When Y4PdNi2Zn in R-3m is calculated with r2SCAN, the formation energy per atom is -0.48 eV/atom. When InB3P3As in Cm is calculated with PET-OMat-S (machine-learned potential), the incompressibility is 103 GPa. We ran PBEsol on Hf2CSe MAX phase and found that its average volume per atom is 15.4 Å³/atom. We ran MS-PBEl on AuLi2 in I41/amd and found that its formation energy per atom is -0.44 eV/atom. We ran PBEsol on ordered SnS0.5Se0.5 in P4/mmm and found that its average volume per atom is 24.9 Å³/atom. When wurtzite CuH (-2.4% biaxial strain in the (0001) plane) is calculated with PBEsol, the a-axis lattice constant is 2.761 Å, the c-axis lattice parameter is 4.632 Å, the volumetric mass density is 7.009 g/cm³, the mean NN distance is 1.701 Å, the shortest Cu nearest-neighbour distance is 1.701 Å and the d_max from Cu to its first coordination shell is 1.722 Å. In the lab, unstrained CuH (wurtzite, P63mc) shows a = 2.89, c = 4.61 Å (X-ray and neutron diffraction) and a density of 6.39 g/cm³. We ran PBEsol on CdAl2O4 in P21/m and found that its average volume per atom is 10.3 Å³/atom. When SiGe3N4O2 in P1 (+4.5% biaxial strain in the (001) plane, other dimensions held) is calculated with HLE17, the effective mass of electrons is 0.33 m_e. When ZnRhTe in F-43m is calculated with PBEsol, the average volume per atom is 18.8 Å³/atom. When NaLi2MoO4 in P-421m is calculated with PBEsol, the formation energy per atom is -1.62 eV/atom. We ran HSE06 on Ti6NiPt in Pm-3 and found that its average volume per atom is 15.3 Å³/atom. We ran WC on Sc2PdAg in Fm-3m and found that its lowest ω_opt(Γ) (< 0 if imaginary) is 80.10 1/cm.